Simulation summary

Crystal & Symmetry & Case & Functional & Remark & Result \\
\hline
TaNb$_{2}$(0 0 1) surface & I4/mmm & film thickness 19.7 Å & DFT (r2SCAN) & - & specific surface energy 2.43 J/m² \\
RhCoP & P4/nmm & - & hybrid DFT (HSE06) & doubtful: it includes the strain energy of another functional's geometry & E$_{f}$ -0.58 eV atom⁻¹ \\